DFT results

## free-standing (100) slab of tetragonal (P42/nmc) HfO2 with 8 cation layers, indexed on a 3.6 × 3.6 × 5.2 Å cell, with 1 × (O replaced by 2 Cl) on each face per 37 Å² cell
r2SCAN+rVV10 results
remark: not checked against measurements; it may have no barrier to the lower form; only metastable
E_surf (mean of both faces, relative to the crystal and free HCl and H2O at 0 K): 0.73 J m-2
E − E_ref (ref.: bulk monoclinic P21/c with isolated HCl and H2O at 0 K): 338.4 meV per cation
E_rel with respect to the lowest minimum located for this film: 27 meV per cation
absolute vacuum-level difference between the two surfaces: 0.00 eV